DFT results

- Ta6Mo5Mn (space group Immm), (001) surface, ending in Ta2Mo2 over Ta2MoMn: r²SCAN half the trace of the surface stress tensor (tensile positive) 3.9 N/m
- Cd1 Cu2 Se2 Si1 Te2 (space group Fmm2, No. 42), selenium vacancy, under the most favorable growth conditions for the defect: r2SCAN+rVV10 with HSE06 band edges defect formation energy at the valence band maximum (q = +2) 2.74 eV, defect formation energy at the valence band maximum (q = 0) 1.99 eV, defect formation energy at the valence band maximum (q = -2) 3.89 eV, defect formation energy at the valence band maximum (q = -3) 5.49 eV, defect formation energy at the valence band maximum (q = -4) 6.99 eV
- Cd2ZnSe3 (space group Imm2), (010) surface, ending in CdSe over ZnSe: r2SCAN+rVV10 Δz of surface Se (positive away from the slab center) 0.20 Å, Δz of surface Cd (positive away from the slab center) -0.54 Å
- As1 Ti3 (001) (space group P4_2/n, No. 86), terminated by Ti (out of TiAs) over As (out of TiAs) and Ti: r²SCAN magnetic moment within the atomic spheres of the uppermost Ti atoms 0.60 Bohr magnetons
- MgZnSe2 (space group Pmc21), Tm on Zn's site: HSE06 (remark: 4f levels left out) trap level Et − Ev (1+/0) 2.96 eV, trap depth Ec − Et (1+/0) 0.04 eV
- rhombohedral perovskite LaCrO3 (10-14), terminated by O over LaCrO: r2SCAN+U Δz of surface O (positive away from the slab center) -0.25 Å
- As7 In8 P1 (space group F-43m, No. 216), carbon dopant on an arsenic site, 4a site at x = 0, y = 0, z = 0, growth conditions giving the lowest defect formation energy: r2SCAN+rVV10 with HSE06 band edges defect formation energy at the valence band maximum (q = 0) 2.87 eV, defect formation energy at the valence band maximum (q = -1) 2.90 eV
- 2H-MoS2, interstitial hydrogen atom: HSE06 (remark: The perfect crystal gains by a distortion that a defect or a carrier set off in another calculation, so it is probably unstable at 0 K, and these numbers are for the undistorted form) ZPL position for hole capture by a center of charge 0 0.95 eV, dFC (hole capture, initial charge state 0) 0.54 eV, ⟨ħω⟩ (h⁺ capture, initial q = 0) 44 meV, lower bound to the Huang-Rhys S factor for hole capture at a centre in charge state 0 12.4, classical energy barrier for hole capture by multiphonon emission at charge 0 0.08 eV
- Al1 As2 K3 (space group P-1, No. 2), aluminum on the arsenic site, crystallographic site 2i, (x, y, z) = (0.3, 0.66, 0.81): r2SCAN+rVV10 with HSE06 band edges trap level Et − Ev (1+/0) 0.13 eV, trap depth Ec − Et (1+/0) 1.02 eV, trap level Et − Ev (0/1-) 0.73 eV, trap depth Ec − Et (0/1-) 0.42 eV
- Ag1 La1 S2 Se1 Sr1 (001) (space group Cmcm, No. 63), terminated by half a layer of SrAgSe over S, from the bulk band edges: HSE06 electron affinity χ 3.19 eV
- YMgAg (space group P-62m), (11-21) surface, ending in half a plane of MgAg over Y and, on the other side, ending in half a plane of MgAg over 2 Ag: r²SCAN surface energy γ̄ (mean of top and bottom surfaces) 1.09 J m-2, mean tensile surface stress averaged over in-plane directions 0.3 N/m
- Pd3In7 (space group Im-3m), (100) surface, ending in Pd over 4 In: r²SCAN workfunction 4.20 eV
- Cu3 P1 Se4 (101) (space group I-42m, No. 121), terminated by half a layer of Cu over Se and Cu: r²SCAN surface energy σ 0.36 J m-2
- As1 Fe1 S1 (space group P2_1/c, No. 14): r2SCAN with HSE06 band edges p-type doping limit above the VBM 0.19 eV, n-type Fermi-level limit below the conduction band edge 0.18 eV
- Mn5 Si1 Ti6 (010) (space group Pmmn, No. 59), terminated by Mn5Si over 6 Ti and, on the other side, terminated by 6 Ti over Mn5Si: r²SCAN surface energy γ̄ (mean of top and bottom surfaces) 1.82 J m-2, mean tensile surface stress averaged over in-plane directions 2.7 N/m
- Sm(IO3)3·2H2O (010) (space group P-1, No. 2), terminated by half a layer of O over half a layer of H, O, 2 H, half a layer of O and IO, from the bulk band edges: HSE06 (remark: 4f levels left out) electron affinity χ 3.60 eV
- Ca2 Ni1 O6 Ru1 (space group C2/m, No. 12): r2SCAN+U Ni magnetic moment 1.67 Bohr magnetons, Ru magnetic moment 1.16 Bohr magnetons
- Nb0.5Mn0.5B2 (space group P6/mmm, No. 191), random substitutional alloy: r²SCAN cell volume per atom 8.8 Å³/atom
- Mo1 S4 W1 (0001) (space group P-3m1, No. 164), terminated by S over W, S, S and Mo: r2SCAN+rVV10 surface energy σ 0.20 J m-2
- Cr1 La1 Se3 (101) (space group Pnma, No. 62), terminated by Se over La: r²SCAN surface energy σ 0.65 J m-2
- anti-Ruddlesden-Popper Ba4Sb2O (space group I4/mmm), (101) surface, ending in half a plane of BaO over Ba: r2SCAN+rVV10 energy of occupied surface states above the valence band maximum 0.11 eV, half the trace of the surface stress tensor (tensile positive) 0.2 N/m
- Ba1 In2 Se4 (space group Fddd, No. 70), selenium vacancy, 32h site at (0.0, 0.25, 0.66): r2SCAN+rVV10 with HSE06 band edges (remark: further charges may be stable) trap level Et − Ev (2+/0) 1.14 eV, trap depth Ec − Et (2+/0) 1.53 eV, trap level Et − Ev (0/1-) 2.31 eV, trap depth Ec − Et (0/1-) 0.36 eV, trap level Et − Ev (1-/2-) 2.59 eV, trap depth Ec − Et (1-/2-) 0.08 eV
- corundum-type In2S3, sulfur vacancy, under the most favorable growth conditions for the defect: r2SCAN with HSE06 band edges defect formation energy at the valence band maximum (q = +2) -1.77 eV, defect formation energy at the valence band maximum (q = +1) -0.40 eV, defect formation energy at the valence band maximum (q = 0) 0.99 eV
- wurtzite AlN (space group P63mc), Sn on Al's site, in the growth that favours it most: r2SCAN with HSE06 band edges defect formation energy at the valence band maximum (q = +1) -0.68 eV, defect formation energy at the valence band maximum (q = 0) 4.05 eV, defect formation energy at the valence band maximum (q = -1) 8.49 eV, defect formation energy at the valence band maximum (q = -2) 14.45 eV, defect formation energy at the valence band maximum (q = -3) 20.59 eV
- Ge2 La6 Rh1 S14 (001) (space group P1, No. 1), terminated by S over S and La, from the bulk band edges: r²SCAN electron affinity χ 4.22 eV
- ullmannite-type PdSbS (100), terminated by SbS over Pd: r²SCAN half the trace of the surface stress tensor (tensile positive) 2.0 N/m
- monoclinic Sc2O3 (010), terminated by Sc2O3 over Sc2O3, from the bulk band edges: HSE06 IP 6.00 eV
- Cu1 O3 Sr2 (001) (space group Immm, No. 71), terminated by O over Sr, from the bulk band edges: HSE06 IP 3.82 eV
- Ba5SnTe6 (space group C2/m), Ba on Sn's site, in the growth that favours it most: r2SCAN+rVV10 with HSE06 band edges (remark: Its formation energy is below zero at every Fermi level, so either the crystal takes up this defect in bulk, or a competing phase that would limit it isn't listed) defect formation energy at the valence band maximum (q = 0) -0.27 eV
- Ga2 Mg5 (010) (space group Ibam, No. 72), terminated by Mg over Ga: r²SCAN half the trace of the surface stress tensor (tensile positive) 0.2 N/m
- wurtzite GaN (space group P6_3mc, No. 186), complex of a sulfur dopant on a nitrogen site and a sulfur dopant on a nitrogen site: HSE06 (remark: shallow levels aren't counted) only stable charge state 2 e
- C1 Ca3 Ir2 (101) (space group C2/c, No. 15), terminated by Ca over Ir: r²SCAN workfunction 3.01 eV